First-principles data

The (01-18) surface of Ti4CN3 [R-3m] was studied in RPBE (remark: on (01−18), next to C and Ti, at a higher saddle than the lowest, with the bond at 1.57 Å), where its DFT-RPBE transition state energy for dissociative chemisorption of N2 equals 3.082 eV. Within RPBE, the (102) surface of CaIrAl4Si2 [P4/mmm] (remark: on (102), next to Al and Si, at a higher saddle than the lowest, with the bond at 1.31 Å) is found to have a DFT-RPBE transition state energy for dissociative chemisorption of N2 of 1.955 eV. Hf4CuSi4(11-2) surface [C2/m, #12] was studied in RPBE (remark: on (11−2), next to Hf and Si, at a higher saddle than the lowest, with the bond at 1.31 Å), where its DFT-RPBE transition state energy for dissociative chemisorption of N2 equals 0.667 eV. β-molybdenum monoboride(111) surface was studied in RPBE (remark: on (111), next to B and Mo, at a higher saddle than the lowest, with the bond at 1.92 Å), where its DFT-RPBE transition state energy for dissociative chemisorption of N2 equals 1.23 eV. Within RPBE, W2Al(01-11) surface [P-3m1, #164] (remark: on (01−11), next to W, at a higher saddle than the lowest, with the bond at 1.22 Å) is found to have a DFT-RPBE transition state energy for dissociative chemisorption of N2 of 0.142 eV. Within RPBE, the (101) surface of Ru2Ir2PtB5 [Imm2] (remark: on the Pt side of (101), next to B and Ru, at a higher saddle than the lowest, with the bond at 1.98 Å) is found to have a DFT-RPBE transition state energy for dissociative chemisorption of N2 of 2.434 eV. alpha-molybdenum disilicide(110) surface was studied in RPBE (remark: on (110), next to Mo and Si, at a higher saddle than the lowest, with the bond at 1.94 Å), where its DFT-RPBE transition state energy for dissociative chemisorption of N2 equals 1.081 eV. AcZn(110) surface [Pm-3m, #221] was studied in RPBE (remark: on (110), next to Ac and Zn, at a higher saddle than the lowest, with the bond at 1.29 Å), where its DFT-RPBE transition state energy for dissociative chemisorption of N2 equals 0.824 eV.